r²SCAN+rVV10 with HSE06 band edges predicts that P-3m1 Cs2PtC2(10-10) on R-3c InF3(0001), fit 2 has a valence offset (film less substrate) of 6.27 eV and a conduction offset (film less substrate) of 1.34 eV.
r²SCAN+rVV10 with HSE06 band edges gives a film of monoclinic gallium oxide (100) on orthorhombic Sr3Sn2O7(100) a valence offset (film less substrate) of -0.847 eV and a conduction offset (film less substrate) of -0.809 eV.